At the TASK on r²SCAN+rVV10 geometries level, a shorted capacitor of polar (Pca21) Hf0.5Zr0.5O2 (001) between W(110) electrodes (8 cation planes thick, ordered alloy, bcc W strained to fit the film, single domain, polarization counted from cubic fluorite, with Si in place of all the outermost cations at its top interface, polarized away from the top interface) (remark: not checked against measurements; an interface reacted) shows a top-contact Schottky barrier for electrons minus that of the stoichiometric contact of 0.30 eV. At the LDA on r²SCAN+rVV10 geometries level, an orthorhombic (Pca2_1) HfO2(111) ferroelectric capacitor with Ru(0001) electrodes at zero bias (6 cation planes thick, hcp Ru strained to fit the film, abrupt single-domain model, polarization counted from cubic fluorite, with 1/2 O added and 1/2 H added for each outermost cation at its top interface, polarized away from the top interface) (remark: not checked against measurements) shows a top-contact Schottky barrier for electrons minus that of the stoichiometric contact of 0.37 eV. According to LDA on r²SCAN+rVV10 geometries, an orthorhombic (Pca2_1) Hf0.5Zr0.5O2(001) ferroelectric capacitor with Mo(110) electrodes at zero bias (8 cation planes thick, ordered alloy, bcc Mo strained to fit the film, abrupt single-domain model, polarization counted from cubic fluorite, with Zr in place of all the outermost cations at its top interface, polarized toward the top interface) (remark: not checked against measurements) has a top-contact Schottky barrier for electrons minus that of the stoichiometric contact of 0.65 eV. According to RPBE on r²SCAN+rVV10 geometries, a shorted capacitor of polar (Pca21) Hf0.5Zr0.5O2 (111) between Rh(111) electrodes (6 cation planes thick, ordered alloy, fcc Rh strained to fit the film, abrupt single-domain model, polarization counted from cubic fluorite, with 1 O added for each outermost cation at its top interface, polarized away from the top interface) (remark: not checked against measurements) has a top-contact Schottky barrier for electrons minus that of the stoichiometric contact of 0.65 eV. At the PBEsol on r²SCAN+rVV10 geometries level, a shorted capacitor of wurtzite Al0.67Sc0.33N (0001) between Ti-ended TiN(111) electrodes (8 cation planes thick, ordered alloy with zigzag chains of the rarer cation, rock-salt TiN strained to fit the film, abrupt single-domain model, with Sc in place of all the outermost cations at its top interface, polarized toward the top interface) (remark: not checked against measurements; the electrode is strained by up to 5.6%) shows a top-contact Schottky barrier for electrons minus that of the stoichiometric contact of -0.34 eV. According to PBEsol on r²SCAN+rVV10 geometries, a shorted capacitor of polar (Pca21) Hf0.5Zr0.5O2 (001) between O-ended RuO2(100) electrodes (8 cation planes thick, ordered alloy, rutile RuO2 strained to fit the film, abrupt single-domain model, polarization counted from cubic fluorite, with 1/2 O removed and 1/2 N added for each outermost cation at its top interface, polarized toward the top interface) (remark: not checked against measurements; an electrode reconstructed; the film became distorted at an interface; sensitive to spin in the reference capacitor; the reference film became distorted at an interface) has a top-contact Schottky barrier for electrons minus that of the stoichiometric contact of -0.15 eV. At the PBEsol on r²SCAN+rVV10 geometries level, a shorted capacitor of polar (Pca21) HfO2 (001) between W(110) electrodes (8 cation planes thick, bcc W strained to fit the film, abrupt single-domain model, polarization counted from cubic fluorite, with 1/2 O removed and 1/2 N added for each outermost cation at its top interface, polarized away from the top interface) (remark: not checked against measurements) shows a top-contact Schottky barrier for electrons minus that of the stoichiometric contact of -0.08 eV. According to TASK on r²SCAN+rVV10 geometries, a shorted metal-ferroelectric-metal structure of Pca2_1 ZrO2(001) with Ti-terminated TiN(111) as top and bottom electrodes (8 cation planes thick, rock-salt TiN strained to fit the film, abrupt single-domain model, polarization counted from cubic fluorite, with 1/2 O removed and 1/2 N added for each outermost cation at its top interface, polarized away from the top interface) (remark: not checked against measurements; a band edge is near the Fermi level in r2SCAN+rVV10, so carriers may spill into the film; electrons in the film probably pin an interface's barrier; a band edge is near the Fermi level in r2SCAN+rVV10, so carriers may spill into the film in the reference capacitor; electrons in the film probably pin an interface's barrier in the reference capacitor) has a top-contact Schottky barrier for electrons minus that of the stoichiometric contact of 0.17 eV. At the r²SCAN+rVV10 level, a shorted metal-ferroelectric-metal structure of Pca2_1 Hf0.5Zr0.5O2(001) with Ti-terminated TiN(111) as top and bottom electrodes (8 cation planes thick, ordered alloy, rock-salt TiN strained to fit the film, abrupt single-domain model, polarization counted from cubic fluorite, with Ta in place of all the outermost cations and 1/2 O added for each outermost cation at its top interface, polarized away from the top interface) (remark: not checked against measurements; the film became distorted at an interface; the reference film became distorted at an interface) shows a top-contact Schottky barrier for electrons minus that of the stoichiometric contact of 0.38 eV. At the LDA on r²SCAN+rVV10 geometries level, an orthorhombic (Pca2_1) HfO2(001) ferroelectric capacitor with Mo(110) electrodes at zero bias (8 cation planes thick, bcc Mo strained to fit the film, abrupt single-domain model, polarization counted from cubic fluorite, with 1/2 O removed for each outermost cation at its top interface, polarized away from the top interface) (remark: not checked against measurements) shows a top-contact Schottky barrier for electrons minus that of the stoichiometric contact of -0.21 eV. According to RPBE on r²SCAN+rVV10 geometries, a short-circuited W(110)/wurtzite Al0.67Sc0.33N(0001)/W(110) capacitor (8 cation planes thick, ordered alloy with zigzag chains of the rarer cation, bcc W strained to fit the film, abrupt single-domain model, with 1/3 N removed for each outermost cation at its top interface, polarized toward the top interface) (remark: not checked against measurements) has a top-contact Schottky barrier for electrons minus that of the stoichiometric contact of -0.34 eV. According to RPBE on r²SCAN+rVV10 geometries, a shorted capacitor of wurtzite Al0.67Sc0.33N (0001) between Mo(110) electrodes (8 cation planes thick, ordered alloy with zigzag chains of the rarer cation, bcc Mo strained to fit the film, single domain, with Si in place of all the outermost cations at its top interface, polarized toward the top interface) (remark: not checked against measurements) has a top-contact Schottky barrier for electrons minus that of the stoichiometric contact of 0.56 eV. According to TASK on r²SCAN+rVV10 geometries, a shorted capacitor of wurtzite Al0.67Sc0.33N (0001) between Ru(0001) electrodes (8 cation planes thick, ordered alloy with zigzag chains of the rarer cation, hcp Ru strained to fit the film, abrupt single-domain model, with 1 N added for each outermost cation at its top interface, polarized away from the top interface) (remark: not checked against measurements) has a top-contact Schottky barrier for electrons minus that of the stoichiometric contact of 1.19 eV. At the PBEsol on r²SCAN+rVV10 geometries level, an orthorhombic (Pca2_1) Hf0.5Zr0.5O2(111) ferroelectric capacitor with Ru(0001) electrodes at zero bias (6 cation planes thick, ordered alloy, hcp Ru strained to fit the film, single domain, polarization counted from cubic fluorite, with Ga in place of all the outermost cations and 1/2 O removed for each outermost cation at its top interface, polarized toward the top interface) (remark: not checked against measurements; an interface reacted) shows a top-contact Schottky barrier for electrons minus that of the stoichiometric contact of 0.63 eV. According to LDA on r²SCAN+rVV10 geometries, a short-circuited Pt(111)/wurtzite Al0.67Sc0.33N(0001)/Pt(111) capacitor (8 cation planes thick, ordered alloy with zigzag chains of the rarer cation, fcc Pt strained to fit the film, single domain, with In in place of all the outermost cations at its top interface, polarized toward the top interface) (remark: not checked against measurements; a band edge is near the Fermi level in r2SCAN+rVV10, so carriers may spill into the film) has a top-contact Schottky barrier for electrons minus that of the stoichiometric contact of 1.01 eV. At the r²SCAN+rVV10 level, a shorted capacitor of polar (Pca21) Hf0.5Zr0.5O2 (111) between Ir(111) electrodes (6 cation planes thick, ordered alloy, fcc Ir strained to fit the film, abrupt single-domain model, polarization counted from cubic fluorite, with 1/2 O added and 1/2 H added for each outermost cation at its top interface, polarized away from the top interface) (remark: not checked against measurements) shows a top-contact Schottky barrier for electrons minus that of the stoichiometric contact of 0.45 eV.